Simulation summary

MnBiO4 (I4_1/amd, #141), spins up-up-down-down by r2SCAN → magnetization M 0.00 μB/atom
La2TaPt4Si3 (P-4m2, #115) by PBEsol → bulk modulus K 161 GPa
MgCN2 (R-3m, #166), -0.5% biaxial strain in the (11-20) plane by LDA → theoretical smallest direct gap 4.461 eV
MnFe8Ni3 (Pmmm, #47), at 5 GPa by r2SCAN → volume 11.4 A^3/atom
Fe3Sn2Ge (P6/mmm, #191), spins parallel by mTASK (remark: doubtful) → spin polarisation in the vicinity of the Fermi level -1.55 %
CdCN2 (R-3m, #166), +1.2% shear strain between [11-20] and [0001] by r2SCAN → strain energy 0.109 meV per atom, shear stress σs 0.123 GPa
Y8Se3 (R-3m) by r2SCAN → a 3.847 angstrom, c-axis length 75.36 angstrom, density 4.889 g cm⁻³, mean nearest-neighbour (NN) spacing 3.124 angstrom
InGa2AlP4 (I-4, #82) by PBEsol → formation energy from the elements -0.39 eV atom⁻¹
LaOs2Zn2C (P4/mmm, #123) by LDA → N(E) within ~0.2 eV of EF 0.528 states/eV per atom
C2H4N2O2 (P2_1/c, #14) by G0W0+BSE → EB of the lowest-lying direct exciton 1.966 eV, energy of the lowest optically active exciton 5.691 eV, real part of the complex refractive index at 589 nm with excitonic effects 1.674
RbBeSb (P6_3/mmc, #194) by r2SCAN → θD from elastic constants 259.9 K
HoSH (P-6m2, #187) by v2-sregTM → magnetization M 1.31 μB/atom